{"formula": "PtAgF6", "sg": "R-3", "case": "+3% uniaxial strain along [1-100], other dimensions held", "xc": "r2SCAN", "average DOS within approximately ±0.2 eV of the Fermi level [states/eV per atom]": 1.024, "ΔE vs. the undeformed cell [meV/atom]": 0.649, "uniaxial stress (tension positive) [GPa]": 1.171}
{"formula": "Sr2Pd4As3Pb", "sg": "P-4m2", "case": "-0.75% biaxial strain in the (110) plane", "xc": "PBEsol", "average DOS within approximately ±0.2 eV of the Fermi level [states/eV per atom]": 0.552, "mean biaxial stress (tension positive) [GPa]": -0.864}
{"formula": "Ni2CuIn5", "sg": "Imm2", "case": "at 12 GPa", "xc": "WC", "average DOS within approximately ±0.2 eV of the Fermi level [states/eV per atom]": 0.384}
{"formula": "NpP (neptunium phosphide)", "sg": "P63/mmc", "xc": "PBEsol+SOC", "average DOS within approximately ±0.2 eV of the Fermi level [states/eV per atom]": 1.554, "highest spin moment of any atom [μB]": 3.170, "magnitude of the largest atomic orbital magnetic moment [μB]": 2.684, "E − E_rocksalt [meV/atom]": 216.1, "experimental value": "NpP (NaCl type, Fm-3m): ordered moment 1.8 μB (for Np, smaller of two moments in 3+3- structure)"}